DFT results

## AlPd2Pt (space group Fmmm, #69)
DFT-r2SCAN results
energy of formation: -0.7 eV/atom

## Cd5HgSTe5 (space group Pmm2)
PET-OMat-S (machine-learned potential) results
energy of formation: -0.4 eV/atom

## AsTeU (space group I4/mmm, #139)
DFT-HSE06 results
remark: doubtful: it includes the strain energy of another functional's geometry
energy of formation: -1.1 eV/atom

## ordered WGe0.75Si1.25 (space group Cm, #8)
DFT-r2SCAN results
energy of formation: -0.1 eV/atom

## In3Ir4Sn3 (space group P2/m, #10)
PET-MAD-S 1.6 (machine-learned potential) results
energy of formation: -0.2 eV/atom

## AgBaHfKS4 (space group P-42c, #112)
optB88-vdW results
remark: doubtful: it includes the strain energy of another functional's geometry
energy of formation: -1.6 eV/atom

## BeCdHgTe3 (space group Cm, #8)
DFT-r2SCAN results
energy of formation: -0.4 eV/atom

## Cs4Ca4AsPSb2 (space group Ama2)
DFT-r2SCAN results
energy of formation: -1.0 eV/atom